Computed values

At the HSE level, a Sn dopant on an In site adjacent to an O vacancy in cubic In2O3 (on the In site with 6 O neighbours at a mean 2.19 Å, net spin 1 μB at charge +2 and 0 μB at charge +1) (remark: one charge is never the lowest (negative U); the pair isn't bound at some charges; the host also self-traps holes; from an extrapolated curve; such barriers missed their lab check, and real ones can be far lower) shows a Marcus capture barrier (hole capture at charge +1) of 0.61 eV.

According to HSE, a Bi dopant on a Ga site in beta-Ga2O3 in C2/m (on the Ga site with 6 O neighbours at a mean 2.00 Å, net spin 0 μB at charge +2 and 1 μB at charge +1) (remark: such barriers missed their lab check, and real ones can be far lower) has a Marcus capture barrier (electron capture at charge +2) of 0.19 eV.

According to HSE, C on Si's site next to F on O's site in alpha-quartz SiO2 in P3221 (net spin 0 μB at charge +1 and 1 μB at charge 0, in a metastable form at charge 0) (remark: other motions may carry the capture; such barriers missed their lab check, and real ones can be far lower) has a Marcus capture barrier (electron capture at charge +1) of 0.01 eV.

According to HISS, a N dopant on an O site in orthorhombic HfO2 in Pca21 (on the O site with 3 Hf neighbours at a mean 2.10 Å, net spin 0 μB at charge +1 and 1 μB at charge 0) (remark: a lower electronic state was found; the carrier changes its orbital on the way; one vibration describes it poorly; such barriers missed their lab check, and real ones can be far lower) has a Marcus capture barrier (electron capture at charge +1) of 0.10 eV, a classical capture barrier from the configuration-coordinate curves (hole capture at charge 0) of 0.01 eV and a Marcus capture barrier (hole capture at charge 0) of 0.12 eV.